formula; system; theory; remark; in-plane stress along the cell's 5.18 Å edge (of the equally strained bulk crystal, positive if tensile) [GPa]; in-plane stress perpendicular to the cell's 5.18 Å edge (of the equally strained bulk crystal, positive if tensile) [GPa]; in-plane shear stress magnitude along the cell's 5.18 Å edge (of the equally strained bulk crystal) [GPa]; surface stress along the cell's 5.18 Å edge (positive if tensile) [N/m]; surface stress perpendicular to the cell's 5.18 Å edge (positive if tensile) [N/m]; magnitude of the shear surface stress along the cell's 5.18 Å edge [N/m]
substrate-free Hf0.5Zr0.5O2 film 8 cation layers thick, cut parallel to the (011) plane of the monoclinic P21/c crystal; alternating Hf/Zr planes, under +1.5% in-plane biaxial strain, no adsorbates; r2SCAN+rVV10; not checked against measurements; 4.60; 4.57; 0.61; -2.56; 1.23; 0.32